{"compound": "GeBiSbS4", "system": "isolated sheet", "method": "LDA", "remark": "doubtful: it includes the strain energy of another functional's geometry", "ΔH_f [eV atom⁻¹]": -0.30}
{"compound": "YCuCoP2", "space_group": "I-4m2, No. 119", "method": "LDA", "ΔH_f [eV atom⁻¹]": -0.95}
{"compound": "Ag5Au3", "space_group": "Amm2, No. 38", "method": "r2SCAN", "ΔH_f [eV atom⁻¹]": -0.04}
{"compound": "NbAuMg", "space_group": "P63/mmc", "method": "r2SCAN", "ΔH_f [eV atom⁻¹]": -0.11}
{"compound": "Hg5Cu3", "space_group": "P4/mmm, No. 123", "method": "optB88-vdW", "ΔH_f [eV atom⁻¹]": 0.22}
{"compound": "Sc4NO3", "space_group": "Pm-3m", "method": "vdW-DF-C09", "ΔH_f [eV atom⁻¹]": -3.16}
{"compound": "C3Ge12Si", "space_group": "R3m, No. 160", "method": "vdW-DF2", "remark": "doubtful: it includes the strain energy of another functional's geometry", "ΔH_f [eV atom⁻¹]": 0.55}
{"compound": "Ag2CdSiTe4", "space_group": "I-4, No. 82", "method": "HSE06", "ΔH_f [eV atom⁻¹]": -0.29}
{"compound": "In7P4As3", "space_group": "R3m, No. 160", "system": "R3m ordering, 14% unlike pairs", "method": "SevenNet-l3i5 (machine-learned potential)", "ΔH_f [eV atom⁻¹]": -0.22}
{"compound": "CaAsS3", "space_group": "R-3, No. 148", "method": "RPA@r2SCAN", "ΔH_f [eV atom⁻¹]": -1.08}
{"compound": "La3LuPt4Sn2", "space_group": "Amm2, No. 38", "method": "PBEsol", "ΔH_f [eV atom⁻¹]": -1.08}
{"compound": "BaAgSbO4", "space_group": "P-42c, No. 112", "method": "SevenNet-0+D3(BJ) (machine-learned potential)", "ΔH_f [eV atom⁻¹]": -1.42}